Computed values

vitreous MgAl2O4, one H2 molecule, at one cell's bottleneck, in a ring of 2 Al, 2 Mg and 4 O atoms, centred 1.86 Å from the nearest atom of the undisturbed glass, closest contact H to O 1.84 Å | rev-vdW-DF2 on r2SCAN+rVV10 geometries (remark: not checked against measurements; a learned potential made the glass) | ETS − E_gas for permeation (TS: highest point of the easiest path through the glass, gas: free-gas reference state) 1.52 eV | migration barrier from the lowest-energy site to the highest saddle point on the most favorable path through the glass 1.55 eV
gas-phase protolysis TiCpCl3 + HBr → TiCpBrCl2 + HCl | transition-state theory with Eckart tunneling on PW6B95-D3(BJ)//ωB97X-D3(BJ) (remark: the same calculation in ωB97M-V missed its lab check on rates) | log10 rate constant (cm3 molecule-1 s-1, 100 °C, high-P limit) -21.7 | log10 rate constant (cm3 molecule-1 s-1, 200 °C, high-P limit) -20.1 | log10 rate constant (cm3 molecule-1 s-1, 300 °C, high-P limit) -19.1 | log10 rate constant (cm3 molecule-1 s-1, 400 °C, high-P limit) -18.3
reaction H2O* → OH* + H* on Rh(111) precovered with 1.3 hfac per nm², 1.57 nm² cell, hfac: hexafluoroacetylacetonate | harmonic transition-state theory on optB88-vdW//rev-vdW-DF2 (remark: the same calculation in rev-vdW-DF2 missed its lab check on clean surfaces' barriers) | log10(kf/s⁻¹) at 200 °C 1.3 | log10(kf/s⁻¹) at 300 °C 3.4 | log10(kf/s⁻¹) at 400 °C 4.9 | log10(k_rev/s⁻¹) at 300 °C, per site at unit coverages 6.3
γ-InSe (R3m) doped with As on 3.12% of the Se sites (5.3×10²⁰ cm⁻³), bulk layered crystal, periodic neutral dopants, site beside 3 In (lower half of its layer, along z), undoped r2SCAN+rVV10 lattice, site symmetry 3m, no SOC | LAK on r2SCAN+rVV10 geometries (remark: not checked against measurements; another form is close in energy, and other methods may prefer it; the mass is rough, as the band is strongly mixed) | band velocity at EF normalised to the undoped value after correction for band folding by the dopant array 0.97
Ta (Im-3m), nitrogen at an interstitial site, in equilibrium with N2 at 1 bar, compound phases excluded | r2SCAN (remark: this method missed its lab check on heats of solution; beyond the dilute limit, so only a formal value) | base-10 logarithm of the solid solubility of nitrogen at 100 °C in atoms per matrix atom 35.6 | base-10 logarithm of the solid solubility of nitrogen at 400 °C in atoms per matrix atom 17.9 | base-10 logarithm of the solid solubility of nitrogen at 800 °C in atoms per matrix atom 9.8
4H-SiC (P6_3mc), complex formed by a magnesium atom occupying a silicon lattice site and a beryllium atom occupying a silicon lattice site, 4H structure, defect charge -1, electron spin 1/2, pair of hexagonal Si lattice sites, roughly C1 symmetry | DD-PBE0 on HSE06 geometries (remark: may be spin-contaminated) | total spin-up minus spin-down population of the Be atoms -0.01 electrons | total spin-up minus spin-down population of the C atoms 0.92 electrons | total spin-up minus spin-down population of the Mg atoms 0.07 electrons | total spin-up minus spin-down population of the Si atoms 0.03 electrons
amorphous In-Ga mixed oxide with a molar In-to-Ga ratio of 2:1, Ga atom (bonded to 5 O; 3.58 Å from the defect) at interstitial H (charge -1; as H on metal; nearest metals In at 1.9 Å, In at 2.3 Å, Ga at 3.0 Å, Ga at 3.1 Å and In at 3.2 Å) | HSE06 on r2SCAN geometries (remark: such values missed their lab check; a learned potential made the glass; usually not the lowest form at this charge) | ⁷¹Ga NMR quadrupolar coupling parameter C_Q 14.4 MHz
SiO2 on the polar faces of 4H-SiC, O atom (bonded to 2 Si at 1.59 to 1.64 Å with an angle of 168°; 2.8 Å from the defect's centre; 2.6 Å into the amorphous SiO2 from the interface at the Si face (0001) of 4H-SiC) at a Si dangling bond (backed by three C) with added SH (charge 0; 0.8 Å into the amorphous SiO2 from the interface at the Si face (0001) of 4H-SiC) in a stack | PBEsol ΔSCF on HSE06 geometries (remark: atoms' shifts narrowly missed their lab check; one small model of the interface) | ΔEB(O 1s) referenced to the average line position inside the a-SiO2 layer without the defect -0.91 eV | initial-state component of the O 1s binding-energy shift, referenced to the average peak position inside the pristine a-SiO2 -0.49 eV | O 1s CLS, screening part (ref. mean line inside defect-free a-SiO2) -0.42 eV
interstitial oxygen near the interfaces of a ZrO2/SiO2 bilayer dielectric on Si(001), 0.2 Å into the amorphous SiO2 from interface 3, the second interface of SiO2 with ZrO2, bonded to 1 O + 2 Zr at charge 0, bonded to 2 Zr at charge -2 | HSE06 (remark: one site in one model; the defect moves or rebonds away from this site; its depth differs with its charge) | total spin magnetization in charge state -2 0.00 μB | O–Zr bond length, the shortest bond of the O atom, in charge state -2 1.912 Å | IAO partial charge on O (charge state -2) -0.69 e
initially clean Ge(100)-p(2×2) (asymmetric dimers) with 3.1 O/nm² added, recoil ejection of Ge from the surface, kick along the outward normal to the Ge atom, which has 1 Ge-Ge and 3 Ge-O bonds to the surface and is outermost, 1.28 nm² cell at 0 K | r2SCAN molecular dynamics (remark: this method missed its lab check on differences between elements' cohesive energies; may be off, as the trajectory didn't conserve energy well) | Eth for ejection of Ge as GeO 4.21 eV
hydroxylated m-HfO2(-111) slab with 2.3 singly coordinated and 2.3 bridge-bonded OH groups per nm² of surface, surface Hf atom (bonded to 6 O, and to O of the adsorbate; 1.8 Å below the adsorbate-free surface's top heavy atom) beside intact adsorbed COS, surface coverage 0.76 nm⁻² | HSE06 ΔSCF on r2SCAN+rVV10 geometries (remark: its lab check passed, but had no case like this; its calibration, in a metal, may not carry over; at best metastable, as a reacted form is lower; less sure for a transition metal in a compound) | Hf 4f7/2 binding energy (referenced to the vacuum level of the adsorbate-free surface, calibrated to one measured line) 21.62 eV
Ru(0001), with a full layer of H in fcc hollows, Cl atom (bonded to Al; one of 2 alike) of intact adsorbed AlMeCl2, coverage 0.99 per nm² | r2SCAN ΔSCF on r2SCAN+rVV10 geometries (remark: its lab check passed, but had no case like this) | binding energy of the Cl 2p3/2 photoemission line (zero at the Fermi level, calibrated using one measured line) 198.01 eV
[Hf(C4H5NO4)(OH)2(H2O)3] species in an aqueous medium, dodecahedral, singlet, ligand bound by 1 amine N and 2 carboxyl O; ligand, in any protonation state: iminodiacetate | ωB97M-V/SMD//B3LYP-D4 with no outer waters | lowest Wiberg bond index (WBI) among the Hf–carboxyl O bonds 0.45 | highest Hf–O(carboxyl) Wiberg bond order 0.47 | WBI(Hf–N_amine) 0.30 | smallest WBI between Hf and coordinated OH⁻ 0.75 | largest Hf–hydroxide Wiberg bond order 0.78 | Hf–O(water) Wiberg bond order 0.29
pristine m-ZrO2(-111) surface, band of the Hf-Cl stretch of Cl bonded to Hf (one mode per cell) at the reacting site before the step HfCl3* → HfCl2* + Cl* (earlier: HfCl4 dissociates at its bond to Cl), supercell cross-section 1.3 nm² | r2SCAN+rVV10 (remark: such values missed their lab check in r2SCAN+rVV10) | harmonic vibrational frequency 394 1/cm
the reaction Al(C2H5)2F* → Al(C2H5)2* + F* on Al-terminated D023-ZrAl3(110) | optB88-vdW//rev-vdW-DF2 (remark: the same calculation in rev-vdW-DF2 missed its lab check; a reactant or product has no intact minimum) | reaction barrier measured from the adsorbed reactant 0.43 eV | transition-state energy relative to the gas-phase reactant -1.26 eV
nitrided Si(001)/SiO2 stack, N atom (bonded to 3 Si at 1.73 to 1.75 Å; 2.7 Å from the defect's centre; 0.3 Å into the amorphous SiO2 from the interface) at a regular Si-Si bond with added O (charge 0; 1.1 Å into the Si from the interface) in a stack | HSE06 ΔSCF (remark: atoms' shifts narrowly missed their lab check; one small model of the interface) | N 1s core-level shift relative to the same atom in the defect-free structure -0.03 eV
a single Mn adatom on bare RuAl(110) | transition-state theory on rev-vdW-DF2 (remark: the same calculation in r2SCAN+rVV10 missed its lab check on barriers) | rate constant k_hop(25 °C) per path, easiest direction 8.0 s⁻¹ | rate constant k_hop(100 °C) per path, easiest direction 1900 s⁻¹ | rate constant k_hop(250 °C) per path, easiest direction 980000 s⁻¹ | rate constant k_hop(400 °C) per path, easiest direction 3.1e+07 s⁻¹
rutile SnO2 (P42/mnm), P on O's site, net spin 1 μB at charge +4 and 0 μB at charge +3 | HISS (remark: it has rearranged away from the named sites; one charge is never the lowest (negative U); the same atoms are lower as another defect; an unsure charge correction; such values missed their lab check) | ΔE_rel at q = +4, initial geometry q = +3 0.82 eV | Huang–Rhys factor S for relaxation in charge state +4 from the geometry of charge state +3 20 | effective phonon energy ħΩ in charge state +4, along the +4/+3 configuration coordinate 33 meV | effective phonon energy ħΩ in charge state +3, along the +4/+3 configuration coordinate 32 meV | photoluminescence linewidth at 0 K for recombination of a valence-band hole with the defect in charge state +3 0.48 eV
4H-SiC (P63mc) with Cd on 2.78% of the C sites (1.3×10²¹ cm⁻³), periodic array of neutral dopants, site beside 4 Si (hexagonal), at the undoped r2SCAN lattice, site symmetry 3m, no spin-orbit coupling | TASK on r2SCAN geometries (remark: not checked against measurements; another form is close in energy, and other methods may prefer it) | calculated average energy of the Cd p in-gap band measured from the valence-band maximum 2.16 eV | calculated bottom of the Cd p level in the gap, above the valence band edge 1.67 eV | calculated upper bound of the Cd p-derived gap state, referenced to the valence band edge 2.86 eV | occupation of the Cd p level between the VBM and CBM 70 % | Cd localization of the in-gap Cd-p level 30 %
the reaction MoCl5* → MoCl4* + Cl* on Mo(321) precovered with 7.2 Cl per nm², 1.11 nm² cell | r2SCAN+rVV10//rev-vdW-DF2 (remark: the same calculation in rev-vdW-DF2 missed its lab check on clean surfaces' barriers; the barrier may be too high, as the path starts above the reactants' lowest state; the layer rearranges into a higher form than its reference, and a lower one may exist; no saddle was found on the path; the clean surface's value is doubtful) | change in peak energy of the proposed reaction pathway from the clean surface, both referenced to the gas phase 4.64 eV
gaseous Me2O, name: dimethyl ether | G0W0@ωB97X-D3(BJ)//ωB97X-D3(BJ) (remark: not checked against measurements) | EB of occupied level 7 (numbered from the HOMO, degenerate levels grouped) 21.5 eV | EB of occupied level 8 (numbered from the HOMO, degenerate levels grouped) 23.7 eV | EB of occupied level 9 (numbered from the HOMO, degenerate levels grouped) 32.1 eV
β-Ga2O3, complex formed by a titanium atom occupying a gallium lattice site and a lithium atom occupying a gallium lattice site, charge +2, spin 3/2, on the Ga site with 4 O at a mean 1.84 Å and the Ga site with 6 O at a mean 2.00 Å, about Cs symmetry, nucleus: O with 1 Li at 1.93 Å and 2 Ga at 2.03 Å, with the most spin | r2SCAN on HSE06 geometries (remark: the ground state is unsure) | ¹⁷O quadrupole coupling constant -13.9 MHz | spin density integrated over the atom's Voronoi cell 0.886 electrons
oxidation of the Ge-Ge bond in the GeH(GeH3)(OH)-GeH3 cluster (a model for germanium) by H2O2 in the presence of HF in aqueous medium, 3 additional explicit water molecules, 1 M preassociated etchant, stepwise oxidation | ωB97M-V/SMD//B3LYP-D4 (remark: this method missed its lab check; ωB97M-V's barriers for Ge and SiGe are far above those from measured etch rates) | Gibbs free energy barrier at 25 °C (largest rise from the reactants or any preceding minimum) 134.8 kJ/mol | log10 of the pseudo-first-order Eyring rate constant per bond in s⁻¹ at 25 °C and 1 mol/L preassociated etchant -10.8
FE Hf0.5Zr0.5O2(111) (Pca2_1) between (111)-oriented rhodium plates with no voltage across them, 6 cation planes thick, ordered alloy, fcc Rh strained to fit the film, abrupt single-domain model, polarization counted from cubic fluorite, with 1 O added for each outermost cation at its top interface, polarized toward the top interface | PBEsol on r2SCAN+rVV10 geometries (remark: the same calculation in HSE06 missed its lab check) | electron injection barrier at the electrode from which the polarization points away 1.89 eV | electron barrier height for polarization directed toward the interface 2.57 eV | p-type Schottky barrier with polarisation pointing away from the interface 2.14 eV | depth of the valence-band maximum below the electrode Fermi level (P toward the interface) 1.47 eV